Computed values

Formula & Space group & Method & Result \\
\hline
tetragonal Y$_{2}$CoNi$_{3}$Si$_{4}$ & P$\bar{4}$m2 & r2SCAN & energy of formation -0.84 eV/atom \\
monoclinic Mg$_{8}$Ir$_{2}$Au & C2/m & r2SCAN & reflectance (450 nm) 58 %; reflectance (550 nm) 57 %; reflectance (633 nm) 61 %; reflectance (650 nm) 62 % \\
monoclinic C$_{3}$H$_{5}$NO$_{3}$ & P2$_{1}$/c & r²SCAN + SOC & valence spin splitting 0.00 meV; valence spin splitting coefficient α 0.00 eV Å; conduction spin splitting 0.00 meV; conduction spin splitting coefficient α 0.00 eV Å \\
Rb2NaIrBr6 & P-3m1 & r²SCAN+rVV10 & nearest neighbours (Ir–Br) 2.51 Å; nearest neighbours (Na–Br) 2.84 Å; nearest neighbours (Rb–Br) 3.53 Å \\
tetragonal BaGeN$_{2}$ & I$\bar{4}$2d & r²SCAN + SOC & valence spin splitting 5 meV; conduction spin splitting 11 meV \\
triclinic C$_{14}$H$_{18}$Cl$_{2}$CrN$_{2}$ & P$\bar{1}$ & r²SCAN+rVV10 & hole mass (at 4° from b) 29 m_e \\
cubic LaPd$_{3}$Se$_{4}$ & Pm$\bar{3}$n & r2SCAN & reflectance (450 nm) 38 %; reflectance (550 nm) 42 %; reflectance (633 nm) 41 %; reflectance (650 nm) 42 % \\
tetragonal ScZrAsP & P4/mmm & r2SCAN & quadrupole coupling size (As) 0.771 MHz; highest NQR line (As) 0.386 MHz; field gradient Vzz (P) 0.31 ×10²¹ V/m²; field gradient's asymmetry (P) 0.00 \\
tetragonal ZrRh$_{4}$Sn$_{6}$ & I$\bar{4}$2m & r2SCAN & absorption of a small sphere in water (400 to 700 nm) 11 μm²/μm³; absorption of a small sphere in water (700 to 1350 nm) 5.7 μm²/μm³ \\
Sr2MgCu2 & P4/mbm & r2SCAN & interband ε2 (0.5 eV) 59; interband ε2 (0.75 eV) 41; interband ε2 (1 eV) 34; interband ε2 (1.25 eV) 26; interband ε2 (1.5 eV) 21; interband ε2 (2 eV) 7.1 \\
trigonal MgHg$_{4}$Se$_{5}$ & P3m1 & r²SCAN+rVV10 & states at Fermi level with spin-orbit coupling 0.00 per eV per atom \\
monoclinic AuSnF & C2 & r2SCAN & colour CIELAB (L*) 78; colour CIELAB (a*) -2; colour CIELAB (b*) 6; colour CIELAB (C*) 6 \\